At the HSE level, C interstitial migration in orthorhombic Si2N2O (q = -2) shows an Em along [0 0 1] of 2.35 eV.
According to r2SCAN with HSE06 band edges, the O vacancy in Ag2Ti4O9 (C2/m, no. 12) (site 4i at 0.48 0 0.14) has an E_ZPL (electron capture, initial charge +1) of 1.82 eV, a structural relaxation energy after a defect of charge +1 captures an electron of 0.80 eV, a mean phonon energy Eph for capture of an electron by the +1 charge state of 39 meV, a classical NMP barrier (e⁻ capture, initial charge state +1) of 0.32 eV, a free-to-bound emission peak (radiative electron capture, initial q = +1) of 1.01 eV and a luminescence band width at 300 K for capture of an electron by the defect with charge +1 of 0.52 eV.
According to r2SCAN+U+rVV10, Cs3Cr2Cl9(10-11) surface (P63/mmc, no. 194) (top layer Cl, then Cs) has a surface energy per unit area of 0.26 J/m^2.
According to r2SCAN+rVV10, Nb2WS6 (C2/m, no. 12) has a monolayer work function of 5.70 eV, a geometric thickness of one layer (without vdW radii) of 3.23 Å, a layer-to-layer distance in the crystal of 6.06 Å and a nearest atom-pair distance across the interlayer gap of 3.50 Å.